DFT results

Q: What does LDA+U give for a freestanding sheet of poitevinite (H2CuSO5) (2 ML) (remark: doubtful)?
A: The work function φ is 6.87 eV.

Q: What does GGA-PBE give for WMo2Si6(001) surface [No. 71] (film 9.6 angstroms in thickness)?
A: The work function φ is 4.89 eV.